Computed values

We ran HSE06 ΔSCF on r2SCAN+rVV10 geometries on a C atom (in C2H6N; bonded to 3 H and N; one of 2 alike) of reacted SiH(NMe2)3 (split into C4H13N2Si (on O) and C2H6N (on Si)) on dried amorphous SiO2, with strained, exposed Si and 1.4 free OH per nm² (coverage 0.69 per nm²) (remark: not checked against measurements; one small patch, and a learned potential made the glass; the surface is metastable, as it has a lower form; other products may be lower) and found that its C 1s binding energy shift with respect to C bound to 3 H and one N in gaseous tris(dimethylamino)silane is 0.46 eV.

We ran r2SCAN ΔSCF on r2SCAN+rVV10 geometries on a C atom (bonded to 3 H and C) of intact adsorbed EtSH on clean Cu(111) (surface coverage 1.14 nm⁻²) (remark: not checked against measurements; the hole is probably overscreened in this small cell) and found that its core-level C 1s binding-energy shift (relative to C bonded to 3 H and C in gaseous EtSH, after adding the adsorbate-free surface's work function) is -0.92 eV and its final-state (screening) part of the C 1s shift (relative to C bonded to 3 H and C in gaseous EtSH, after adding the adsorbate-free surface's work function) is -2.05 eV.

When a C atom (in C3H5O2; bonded to 2 O and C) of reacted EtCOOH (split into C3H5O2 (on Ta) and H (on Ta)) on bare cubic TaN(100), distorted (coverage 0.65 per nm²) is calculated with r2SCAN ΔSCF on r2SCAN+rVV10 geometries (remark: not checked against measurements; the thin slab distorts; the surface is metastable, as it has a lower form; the slab is probably too thin, so it may be 0.4 eV off; other products may be lower), the C 1s core-level shift vs. C bonded to 2 O and C in gaseous propanoic acid (adsorbate-free surface work function added) is -4.06 eV, the initial-state part of the C 1s shift (relative to C bonded to 2 O and C in gaseous EtCOOH, after adding the adsorbate-free surface's work function) is 0.32 eV and the final-state (screening) part of the C 1s shift (relative to C bonded to 2 O and C in gaseous EtCOOH, after adding the adsorbate-free surface's work function) is -4.38 eV.

When a C atom (bonded to H and 2 N, and to Ru of the surface; one of 2 alike) of intact adsorbed 1,2,4-triazole on clean Ru(0001) (surface coverage 0.99 nm⁻²) is calculated with r2SCAN ΔSCF on r2SCAN+rVV10 geometries (remark: not checked against measurements), the core-level C 1s binding-energy shift (relative to C bonded to H and 2 N in gaseous triazole, 1.32 and 1.36 Å from its heavy neighbours, after adding the adsorbate-free surface's work function) is -1.30 eV, the initial-state part of the C 1s shift (relative to C bonded to H and 2 N in gaseous triazole, 1.32 and 1.36 Å from its heavy neighbours, after adding the adsorbate-free surface's work function) is 2.32 eV and the final-state (screening) part of the C 1s shift (relative to C bonded to H and 2 N in gaseous triazole, 1.32 and 1.36 Å from its heavy neighbours, after adding the adsorbate-free surface's work function) is -3.62 eV.

When a C atom (in C14H17Ru; bonded to 2 H and C, and to Ir of the surface) of the adsorbed product of the step Ru(EtCp)2 → C14H17Ru* + H* (Ru(EtCp)2 dissociates at a C-H bond of an ethyl's CH3) on bare Ir(111) (coverage 0.98 per nm²) is calculated with r2SCAN ΔSCF on r2SCAN+rVV10 geometries (remark: not checked against measurements; the product may have lower forms), the core-level C 1s binding-energy shift (relative to C bonded to 2 H and 2 C in gaseous Ru(EtCp)2, after adding the adsorbate-free surface's work function) is -1.77 eV, the initial-state part of the C 1s shift (relative to C bonded to 2 H and 2 C in gaseous Ru(EtCp)2, after adding the adsorbate-free surface's work function) is 1.25 eV and the final-state (screening) part of the C 1s shift (relative to C bonded to 2 H and 2 C in gaseous Ru(EtCp)2, after adding the adsorbate-free surface's work function) is -3.02 eV.

When a C atom (bonded to H, N and C; one of 2 alike) of intact adsorbed pyridine on hydroxylated ($\bar{1}$11) face of monoclinic-phase HfO$_{2}$ bearing 2.3 terminal and 2.3 bridging OH groups per square nanometer (surface coverage 0.76 nm⁻²) is calculated with HSE06 ΔSCF on r2SCAN+rVV10 geometries (remark: not checked against measurements), the core-level C 1s binding-energy shift (relative to C bonded to H, N and C in gaseous pyridine) is 0.06 eV.

We ran r2SCAN ΔSCF on r2SCAN+rVV10 geometries on a C atom (bonded to 3 H and N; C-N 1.45 Å; one of 7 alike) of intact adsorbed Hf(NMe2)4 on ZrO$_{2}$($\bar{1}$11) (monoclinic, clean surface) (surface coverage 0.75 nm⁻²) (remark: not checked against measurements) and found that its C 1s CLS vs. the C site with one N and 3 H as bonded neighbours in gas-phase TDMAHf is -0.50 eV, its carbon 1s chemical shift (initial-state part, relative to carbon bonded to 3 H and N in TDMAH vapour) is 0.44 eV and its final-state relaxation part of the C 1s chemical shift relative to C bonded to 3 H and one N in an isolated Hf(NMe2)4 molecule is -0.94 eV.

We ran r2SCAN ΔSCF on r2SCAN+rVV10 geometries on a C atom (in CH3Zn; bonded to 3 H and Zn) of reacted ZnMe2 (split into CH3Zn (on Co) and CH3 (on Si)) on (111)-oriented CoSi$_{2}$ with a bare surface ending in the atomic planes Si, Co, Si (surface coverage 0.91 nm⁻²) (remark: not checked against measurements; other products may be lower) and found that its core-level C 1s binding-energy shift (relative to C bonded to 3 H and Zn in gaseous ZnMe2, after adding the adsorbate-free surface's work function) is -1.39 eV, its initial-state part of the C 1s shift (relative to C bonded to 3 H and Zn in gaseous ZnMe2, after adding the adsorbate-free surface's work function) is 0.51 eV and its final-state (screening) part of the C 1s shift (relative to C bonded to 3 H and Zn in gaseous ZnMe2, after adding the adsorbate-free surface's work function) is -1.90 eV.

When a C atom (in CH3; bonded to 3 H, and to Si of the surface) of reacted GaMe3 (split into C2H6Ga (on Si) and CH3 (on Si)) on F/Si(100)-(2×1) (1 ML, one F per dimer atom) (surface coverage 0.85 nm⁻²) is calculated with r2SCAN ΔSCF on r2SCAN+rVV10 geometries (remark: not checked against measurements; other products may be lower), the C 1s CLS (ref.: C bonded to 3 H and Ga in GaMe3 gas) is 0.07 eV, the initial-state part of the C 1s shift (relative to C bonded to 3 H and Ga in gaseous GaMe3) is 2.07 eV and the final-state (screening) part of the C 1s shift (relative to C bonded to 3 H and Ga in gaseous GaMe3) is -2.00 eV.

When a C atom (bonded to O and Ru, and to 2 Mo of the surface) of intact adsorbed RuCpEt(CO)2 on clean Mo(110) (surface coverage 0.89 nm⁻²) is calculated with PBEsol ΔSCF on r2SCAN+rVV10 geometries (remark: not checked against measurements), the core-level C 1s binding-energy shift (relative to C bonded to O and Ru in gaseous RuCpEt(CO)2, after adding the adsorbate-free surface's work function) is -3.01 eV.

We ran PBEsol ΔSCF on HSE06 geometries on a C atom (bonded to 3 Si at 1.78 to 1.79 Å; 0.0 Å from the defect's centre; 0.2 Å into the 4H-SiC from the interface) at a C dangling bond (backed by three Si) (charge -1; 0.2 Å into the 4H-SiC from the interface) in a stack of SiO$_{2}$ on (1$\bar{1}$00)-oriented SiC (4H polytype) (remark: atoms' shifts narrowly missed their lab check; one small model of the interface) and found that its C 1s CLS vs. the same atom with the defect absent is -2.30 eV, its C 1s initial-state shift referenced to the same atom without the defect is -1.85 eV and its final-state contribution to the C 1s core-level shift relative to the same atom without the defect is -0.45 eV.

We ran HSE06 ΔSCF on r2SCAN+rVV10 geometries on a C atom (bonded to 3 H and Ga; C-Ga 2.01 Å) of intact adsorbed GaMe3 on clean amorphous InGaZnO$_{4}$ surface (surface coverage 0.86 nm⁻²) (remark: not checked against measurements; one small patch, and a learned potential made the glass; at best metastable, as a reacted form is lower) and found that its C 1s CLS (ref.: C bonded to 3 H and Ga in GaMe3 gas) is -0.28 eV.

When a C atom (bonded to 2 O and C, and to W of the surface) of intact adsorbed EtCOOH on clean W(110) (surface coverage 0.88 nm⁻²) is calculated with RPBE ΔSCF on r2SCAN+rVV10 geometries (remark: not checked against measurements), the C 1s core-level shift vs. C bonded to 2 O and C in gaseous propanoic acid (adsorbate-free surface work function added) is -3.56 eV.

When O in an interstitial position in carbon (C) (No. 227) (charge 0, atom: C with 1 O at 1.27 Å and 3 C at 1.48 to 1.54 Å, 1.3 Å from the defect) is calculated with PBEsol ΔSCF on r2SCAN geometries (remark: such values missed their lab check), the C 1s core-level shift relative to the perfect crystal is 0.69 eV.

When a C atom (bonded to 3 H and C; one of 2 alike) of intact adsorbed AlMe2(OiPr) on a-Al$_{2}$O$_{3}$ with OH coverage of 7.2 nm⁻² (surface coverage 0.90 nm⁻²) is calculated with PBEsol ΔSCF on r2SCAN+rVV10 geometries (remark: not checked against measurements; one small patch, and a learned potential made the glass; the surface is metastable, as it has a lower form; a bond of the surface opens), the ΔE$_{B}$(C 1s) vs. C bonded to 3 H and C in AlMe2(OiPr)(g) is -0.51 eV.

We ran PBEsol ΔSCF on r2SCAN+rVV10 geometries on a C atom (bonded to 3 H and Si; one of 3 alike) of intact adsorbed SiMe3(OMe) on clean Rh(111) (surface coverage 1.01 nm⁻²) (remark: not checked against measurements) and found that its core-level C 1s binding-energy shift (relative to C bonded to 3 H and Si in gaseous SiMe3(OMe), after adding the adsorbate-free surface's work function) is -0.84 eV.